DFT results

WC run on Fe2WHf (space group P4/mmm, no. 123) finished: V/N = 14.2 Å³ per atom
PBE run on LaPd3N2I2 (space group Cc) finished: average La-site bond length (3 nearest neighbors) = 2.421 angstrom
PBEsol run on Zn2SeTe (space group R3m) finished: calculated smallest direct gap = 0.442 eV; vs experiment: ZnSe0.5Te0.5 (alloy, F-43m): band gap = 2.3 eV
PBEsol run on half-Heusler BiFeNb finished: reciprocal of the direction-averaged inverse hole effective mass = 0.947 m₀, Hill-averaged shear modulus G_H = 62.12 GPa, E_VRH = 165.4 GPa, C11 = 300.7 GPa, C12 = 95.44 GPa